{"formula": "Mg₃AsBi", "sg": "Cmme", "case": "at 4 GPa", "xc": "PET-OMat-S (machine-learned potential)", "remark": "doubtful: it relaxed to a cell whose proportions differ from the given one's by over 8%", "average volume per atom [A^3/atom]": 25}
{"formula": "Ga₄NSb₃", "sg": "P-4m2", "case": "in the In₄NSb₃ lattice", "xc": "DFT (PBEsol)", "density of states N(E) averaged over approximately E_F ± 0.2 eV [states/eV per atom]": 0.270}
{"formula": "Mg₂SnSiN₄", "sg": "I-4", "case": "uniaxial strain ε = -1.6% along [001]", "xc": "DFT (PBE)", "average volume per atom [A^3/atom]": 12}
{"formula": "HfTa₃C₄", "sg": "Pm-3m", "case": "+3% equibiaxial strain in (111), other strain components zero", "xc": "SevenNet-0 (machine-learned potential)", "strain-induced change in total energy [meV per atom]": 41.82, "average in-plane normal stress (+ tensile, − compressive) [GPa]": 18.28}
{"formula": "SnGeSSe", "sg": "Pm", "case": "+1.5% (001) biaxial strain", "xc": "rVV10", "electron effective mass m* [mₑ]": 0.37}
{"formula": "ZrTaNb₂N₄", "sg": "Pmm2", "xc": "SCAN", "density of states N(E) averaged over approximately E_F ± 0.2 eV [states/eV per atom]": 0.348}
{"formula": "In₂AlAs₂Sb", "sg": "Imm2", "xc": "PET-OMAD-S (machine-learned potential)", "average volume per atom [A^3/atom]": 28}
{"formula": "CoFeNi₂", "sg": "Pmmm", "xc": "DFT (PBEsol)", "remark": "not the ground state", "formation enthalpy [eV atom⁻¹]": 0.1}
{"formula": "Fe₂PCl", "sg": "P4mm", "xc": "r2SCAN+rVV10", "total magnetic moment per atom [Bohr magnetons per atom]": 1.3}
{"formula": "NbCoCu", "sg": "Imma", "xc": "r2SCAN+rVV10", "total magnetic moment per atom [Bohr magnetons per atom]": 0.7}
{"formula": "SnPbBi₄Te₈", "case": "sheet", "xc": "PBEsol+D3(BJ)", "remark": "doubtful", "E_vac − E_VBM [eV]": 5.3}
{"formula": "ordered W₀.₅Mo₀.₅O₃", "sg": "P2₁", "case": "uniaxially strained by +3% along [100], zero transverse strain", "xc": "DFT (PBEsol)", "mean nearest-neighbour distance [Å]": 1.791, "minimum distance from O to its nearest neighbors [Å]": 1.724, "longest O–neighbour distance in the first coordination sphere [Å]": 2.020}
{"formula": "ordered MgS₀.₈Se₀.₂", "sg": "R3m", "xc": "PET-MAD-S 1.6 (machine-learned potential)", "incompressibility [GPa]": 55}
{"formula": "ordered AlAs₀.₅P₀.₅", "sg": "P-4m2", "case": "uniaxial strain ε = +1.5% along [001]", "xc": "GFN1-xTB (tight binding)", "average volume per atom [A^3/atom]": 22}
{"formula": "ordered Cd₀.₅Zn₀.₅Se", "sg": "R3m", "xc": "rev-vdW-DF2", "average volume per atom [A^3/atom]": 27}
{"formula": "elemental selenium", "sg": "C2/m", "case": "at 0.5 GPa", "xc": "DFT-LDA", "average v_F [10⁵ m/s]": 5.639}
{"formula": "Ta2Si", "sg": "I4/mcm", "case": "+3% biaxial strain in the (100) plane", "xc": "PET-OMat-S (machine-learned potential)", "average volume per atom [A^3/atom]": 17}
{"formula": "ordered Ta₀.₂₅Nb₀.₇₅C", "sg": "C2/m", "case": "in the TaNb₃N₄ lattice", "xc": "r2SCAN meta-GGA", "density of states N(E) averaged over approximately E_F ± 0.2 eV [states/eV per atom]": 0.330}
{"formula": "Ga₄Te₂SeS", "sg": "P3m1", "xc": "MACE-MPA-0+D3(BJ) (machine-learned potential)", "Hill shear modulus [GPa]": 18.43, "Young's modulus (Voigt–Reuss–Hill average) [GPa]": 46.03, "elastic stiffness constant C11 [GPa]": 68.55, "elastic stiffness constant C12 [GPa]": 20.73, "elastic stiffness constant C13 [GPa]": 13.62, "elastic stiffness constant C33 [GPa]": 47.93}
{"formula": "cobalt monoaluminide", "sg": "P-6m2", "xc": "PET-OMat-S (machine-learned potential)", "average volume per atom [A^3/atom]": 12}
{"formula": "Zr₂NbCN₂", "sg": "P-3m1", "xc": "DFT (PBEsol)", "density of states N(E) averaged over approximately E_F ± 0.2 eV [states/eV per atom]": 0.329}
{"formula": "TiSi₆C₇", "sg": "R3m", "case": "uniaxial strain ε = -0.75% along [0001]", "xc": "DFT (PBEsol)", "a [Å]": 3.107, "cell parameter along the c axis [Å]": 53.43, "calculated density [g cm⁻³]": 3.351, "mean nearest-neighbour distance [Å]": 1.890, "minimum distance from C to its nearest neighbors [Å]": 1.869, "longest C–neighbour distance in the first coordination sphere [Å]": 2.042}
{"formula": "Ti3SiO4", "sg": "Imm2", "xc": "DFT-LDA", "remark": "doubtful: it includes the strain energy of another functional's geometry", "formation enthalpy [eV atom⁻¹]": -2.4}
{"formula": "LiLaIn₆", "sg": "P4/mmm", "case": "uniaxial strain ε = +2% along [110]", "xc": "DFT (PBEsol)", "remark": "doubtful: the k-mesh, or the interpolation on it, may be too coarse; without LO-TO splitting", "highest optical phonon frequency at Γ [cm⁻¹]": 225}
{"formula": "RbMnTe₂", "sg": "I-4m2", "case": "+3% equibiaxial strain in (001), other strain components zero", "xc": "DFT-LDA", "remark": "doubtful", "strain-induced change in total energy [meV per atom]": 12.47}
{"formula": "In₃Se₂S", "case": "sheet, strained +0.5% along both in-plane axes", "xc": "r2SCAN meta-GGA", "remark": "doubtful", "electron affinity [eV]": 4.4}
{"formula": "Zn₂GaSi", "sg": "Fm-3m", "xc": "DFT (PBE)", "remark": "doubtful: the k-mesh, or the interpolation on it, may be too coarse", "density of states N(E) averaged over approximately E_F ± 0.2 eV [states/eV per atom]": 0.416, "average v_F [10⁵ m/s]": 10.68}
{"formula": "Nb₄CP₃", "sg": "Pmmm", "xc": "rSCAN", "density of states N(E) averaged over approximately E_F ± 0.2 eV [states/eV per atom]": 0.548}
{"formula": "Ag₃NbSe₄", "sg": "P-43m", "xc": "PBE+D3(BJ)-ATM", "harmonic mean of the directional hole effective masses [mₑ]": 0.618, "Hill shear modulus [GPa]": 10.73, "Young's modulus (Voigt–Reuss–Hill average) [GPa]": 28.10, "elastic stiffness constant C11 [GPa]": 52.53, "elastic stiffness constant C12 [GPa]": 10.60}
{"formula": "Na₄H₃F", "sg": "P4/mmm", "case": "applied [110]–[001] shear of +1.5%", "xc": "PBEsol0", "computed band gap [eV]": 5.7}
{"formula": "MoWSSe₃", "sg": "P3m1", "xc": "DFT (PBE)", "computed band gap [eV]": 0.7}
{"formula": "B₄N₃P", "sg": "Cm", "case": "-0.75% (001) biaxial strain", "xc": "r2SCAN meta-GGA", "harmonic mean of the directional hole effective masses [mₑ]": 0.332, "strain-induced change in total energy [meV per atom]": 1.932, "average in-plane normal stress (+ tensile, − compressive) [GPa]": -5.226}